Simulation summary

[r²SCAN+rVV10] Pca2_1 Hf₀.₅Zr₀.₅O₂ (011) slab in vacuum (12 cation layers), polarization along the c axis, alternating Hf/Zr layers, per 37 Å² surface cell: 3 adsorbed H₂O per side, 1 H⁺ moved from the positive to the negative side (remark: not checked against measurements): ⟨d_M–O⟩ for μ_2-O at the positive polar surface = 2.01 Å, average Bader charge on O atoms bonded to 2 cations at the positively polarized surface = -1.28 e
[HSE06 on r²SCAN geometries] amorphous In-Ga mixed oxide with a molar In-to-Ga ratio of 2:1, O atom (bonded to 3 In; 1.90 Å from the defect) at interstitial H (charge -1; as a hydroxyl; nearest metals Ga at 2.5 Å, In at 2.7 Å, In at 2.8 Å, In at 3.0 Å and In at 3.1 Å) (remark: such values missed their lab check; a learned potential made the glass; it may ionize in a larger cell; metals trap two of the electrons, and in HSE06 such forms are almost never as stable as charge +1; includes a lasting rearrangement of the glass): ¹⁷O QCC (C_Q) = 3.51 MHz
[HISS] oxygen vacancy (V_O) in the vicinity of the Al₂O₃/Ge(001) interface, 6.0 Å into the amorphous Al2O3 from interface 1, the upper (001) face of Ge against Al2O3, at a site bonded to 3 Al, Fermi level at the VBM of Ge, against O2 molecules (remark: one site in one model; includes a wider rearrangement of the stack; not checked against measurements): E_f (q = +1) = 5.41 eV, E_f (q = 0) = 7.03 eV
[HSE06-D3(BJ)//r²SCAN+rVV10] otherwise clean InP(110), reaction H2(g) + Cl* → H* + HCl(g) (exchange with a surface group; the molecule's H atom bonds to the surface group's Cl atom, and the rest of the molecule stays on the surface) at a surface In atom, a neighbouring P bears H, 1.47 nm² cell (remark: not checked against measurements): reaction energy from separated reactants to separated products = 1.22 eV
[ωB97M-V/SMD//B3LYP-D4] Si-Si scission by HF₂⁻(aq) (Si model cluster: Si(OH)₃-SiH(SiH₃)₂), associative pathway, 3 additional explicit waters, etchant concentration 1 mol/L (remark: this method missed its lab check): gas-phase ΔE_el part of the activation Gibbs energy at 25 °C = -98.4 kJ mol⁻¹, ΔΔG‡_solv (continuum model, 25 °C) = 75.9 kJ mol⁻¹, ΔZPVE term in ΔG‡ (25 °C) = 12.8 kJ mol⁻¹, thermal enthalpy part of the Gibbs energy barrier at 25 °C = -1.6 kJ mol⁻¹, entropic barrier −TΔS‡ at 25 °C = 57.4 kJ mol⁻¹
[ωB97M-V//r²SCAN+rVV10] TiO₂(110) (rutile, fluorinated, terminal F: 5.2 nm⁻², bridging F: 5.2 nm⁻²), etch step *TiF + *O + HF(g) + H2O(g) → *TiF-F + *O-H + H2O(g) (HF splitting its H-F bond over TiF and O, with H2O as the proton's relay), in-plane supercell area: 1.15 nm2 (remark: not checked against measurements; a better way to the gas may need less; sensitive to the slab's thickness; the product is barely a minimum; the surface is metastable, as it has a lower form): desorption energy (E_des) of the gas-phase product = 0.58 eV
[PBEsol on r²SCAN geometries] RuTi [Pm-3m], Sb migration by the vacancy mechanism, on Ti's site, paired with a vacancy of Ti (remark: not checked against measurements; activation energies built on it missed their lab check): activation energy for migration in three dimensions = 2.77 eV, highest saddle-point energy for solute jumps, relative to the most stable solute–vacancy pair = 2.75 eV
[r²SCAN-D4/SMD//B3LYP-D4] neutral Si–N hydrolysis of Si(NH₂)₂(OH)-NHSiH₃ (Si3N4 cluster model) in water, microsolvated with 1 extra H2O, in neat H2O, associative (via adduct) (remark: this method missed its lab check; in ωB97M-V/SMD it lies below a neighboring minimum, so is no barrier from that side): Gibbs free energy change from the isolated reactants to the second transition state (hydrogen transfer) at 25 °C = 26.5 kJ mol⁻¹, ΔG(separated reactants → H-transfer TS3) at 25 °C = 26.4 kJ mol⁻¹
[HSE06 ΔSCF] nitrided SiO2 on Si(001), Si atom (bonded to 3 O at 1.61 to 1.62 Å and 1 N at 1.73 Å; 2.1 Å from the defect's centre; 1.7 Å into the amorphous SiO2 from the interface) at an N dangling bond (backed by two Si) with added F (charge 0; 2.1 Å into the amorphous SiO2 from the interface) in a stack (remark: atoms' shifts narrowly missed their lab check; one small model of the interface; the frozen core made Si's shifts 12% too large in test molecules; includes this model's interface dipole): silicon 2p core-electron binding energy relative to its average inside the Si with the defect absent = 3.57 eV
[r²SCAN+rVV10] P42/nmc-phase HfO₂ whose cation sites are 6.25% Gd and whose O sites are 1.56% vacant, the vacancies compensating the dopant, epitaxially strained to the (001) plane of the polar phase at -3% biaxial strain, in its own lowest-energy orientation, single Hf₃₀Gd₂O₆₃ SQS (remark: this method missed its lab check): total energy relative to the ferroelectric orthorhombic (Pca2_1) film = 15.1 meV per formula unit
[LAK on r²SCAN geometries] amorphous In-Ga mixed oxide with a molar In-to-Ga ratio of 3:1, O atom (of a hydroxyl; neighbours In at 2.14 Å (which has 6 O), In at 2.16 Å (5 O); H at 0.991 Å; 0.99 Å from the defect) at interstitial H (charge -1; as a hydroxyl; nearest metals Ga at 2.4 Å, In at 2.4 Å, In at 2.5 Å, In at 2.7 Å and In at 3.5 Å) (remark: such values missed their lab check; a learned potential made the glass; metals trap two of the electrons, and in HSE06 such forms are almost never as stable as charge +1; includes a lasting rearrangement of the glass; the sign means little, as η is near 1): ¹⁷O QCC (C_Q) = -4.95 MHz, quadrupolar asymmetry = 0.80
[r²SCAN molecular dynamics] p(2×2) asymmetric-dimer model of clean Si(100), one impact of a neutral 25 eV C atom, 0° off normal, aimed 0.1 Å from the uppermost Si, initial line of flight 0.10 Å from top Si and 1.82 Å from Si at depth 1.4 Å, T_sub = 0 K, depth w.r.t. the uppermost host atom (+ below, − above) (remark: one trajectory, not a mean): distance from the impinging particle to its closest neighbor after 0.4 fs of simulation time = 3.52 Å, distance from the impinging particle to its closest neighbor after 3.6 fs of simulation time = 2.89 Å, distance from the impinging particle to its closest neighbor after 6.6 fs of simulation time = 2.25 Å, distance from the impinging particle to its closest neighbor after 9.6 fs of simulation time = 1.62 Å, distance from the impinging particle to its closest neighbor after 13.2 fs of simulation time = 1.09 Å, distance from the impinging particle to its closest neighbor after 15.1 fs of simulation time = 1.24 Å
[ωB97X-D3(BJ)] gaseous Ge(dmae)2⁻, doublet, rearranged, anion of: bis(2-dimethylaminoethoxo)germanium (remark: the ion is at best metastable): Hirshfeld atomic charge of Ge = -0.12 e, Ge Hirshfeld spin population = 0.78
[DD-r²SCAN] cubic In₂O₃, nitrogen-germanium pair (NO–GeIn), ground-state structure at each charge state q (remark: the supercell may bias an open shell's anisotropy; not checked against measurements): algebraically smallest eigenvalue of P_ij, the elastic dipole tensor, in the +3 charge state with E_F at the valence-band edge (positive if the crystal expands) = -2.4 eV, intermediate principal component of the defect elastic dipole in charge state +3, Fermi energy at the valence-band maximum, positive for a defect that expands the host = 3.7 eV, highest principal component of the elastic dipole tensor, P_max (charge state +3, Fermi level at the valence band maximum, positive for expansion of the host) = 11.5 eV
[r²SCAN on r²SCAN+rVV10 geometries] AlN(10-10), with one NH2 on each top Al and one H on each top N, intact adsorbed ZrCl4, coverage 1.08 per nm²: vacuum-level shift upon adsorption (vs. the adsorbate-free surface) = 2.16 eV
[DFT-HSE06] theta-Al₂O₃, hafnium-fluorine pair (HfAl–FO), ground-state structure at each charge state q (remark: not checked against measurements): double acceptor level (-/2-) above E_v = 6.07 eV, dε(-1/-2)/dP, referenced to the VBM = 14 meV/GPa, pressure coefficient of the depth of the (-1/-2) charge transition level below the conduction band edge = 32 meV/GPa
[RPBE//rev-vdW-DF2] the reaction Ni(tmeda)(CH3)Cl* → Ni(tmeda)Cl* + CH3* on Al-terminated Ni2Al3(10-11), tmeda: tetramethylethylenediamine (remark: this method puts whole depositions too far uphill; a bond is so stretched that an adsorbate may be little more than its pieces): ΔE_rxn (species adsorbed separately) = -1.04 eV
[one-shot HSE06 on r²SCAN+rVV10 orbitals and geometries] a free-standing (001) film of 6 cation layers cut from monoclinic (P21/c) Hf0.5Zr0.5O2, Hf and Zr in alternate planes, 2×1 cell, bare, doped with 1 Mg for Hf and 1 O vacancy per 53 Å² cell, dopants in the second cation layer at the face with the lower vacuum level before doping (remark: the same calculation in r2SCAN+rVV10 missed its lab check): segregation energy from the film center, negative if favorable = -0.691 eV per Mg
[PBEsol + Landauer transport] bcc Mo Σ5 (310)[001] symmetrical tilt grain boundary containing Zn, Mo-site substitution, solute areal density 3.19 nm⁻² (remark: the same calculation in r2SCAN missed its lab check on pure metals' clean boundaries; may not be converged): solute-induced increase in specific grain boundary resistance = 0.257 fΩ m², area-specific resistance = 0.895 fΩ m², 1 − T̄ (T̄ = mean electron transmission probability) = 53.1 %, area-normalised Landauer conductance, G/A = 0.5936 ×10¹⁵ S/m²
[r²SCAN with HSE06 band edges] alpha-quartz SiO2 [P3221], Cr on Si's site, in the growth that favours it most, with chemical potentials relative to the elements of -4.49 eV for Cr and -6.86 eV for Si (remark: the defect may not keep this charge in a larger cell; an unsure finite-size correction; not checked against measurements): formation energy E_f of the defect with charge -3 for a Fermi level at the top of the valence band = 22.38 eV
[r²SCAN+rVV10] S/Ru(101̄0) with 6.5 S atoms nm⁻² adsorbed on the originally clean surface, in-plane supercell area: 0.92 nm2 (remark: r2SCAN+rVV10's magnetism here may be an artefact): N_broken (back bonds, per cell) = 0
[LAK on r²SCAN geometries] amorphous Ga-Zn mixed oxide with a molar Ga-to-Zn ratio of 1:2, O atom (bonded to 2 Ga and 2 Zn; 3.93 Å from the defect) at interstitial H (charge -1; as H on metal; nearest metals Zn at 1.7 Å, Zn at 1.7 Å, Zn at 2.6 Å, Ga at 2.7 Å and Zn at 2.7 Å) (remark: such values missed their lab check; a learned potential made the glass; usually not the lowest form at this charge): ¹⁷O QCC (C_Q) = 2.92 MHz
[HSE06 on r²SCAN geometries] amorphous In-Zn mixed oxide with a molar In-to-Zn ratio of 5:1, In atom (bonded to 5 O; 3.54 Å from the defect) at an O vacancy (charge 0; the missing O was bonded to 2 In and 1 Zn; nearest metals In at 1.2 Å, In at 2.1 Å, Zn at 2.2 Å, Zn at 3.1 Å and In at 3.4 Å) (remark: such values missed their lab check, which had only other elements; a learned potential made the glass): C_Q(¹¹⁵In) = 190 MHz
[HISS] an O vacancy near the interface of HfO2/SiO2 on Si(001), 0.1 Å into the amorphous SiO2 from interface 3, the second interface of SiO2 with HfO2, at a site bonded to 3 Hf (remark: one site in one model; shallow levels aren't counted): thermodynamically stable charge state with the Fermi level at the Si valence band maximum = 1 e, stable charge state at the Si CBM = 0.00 e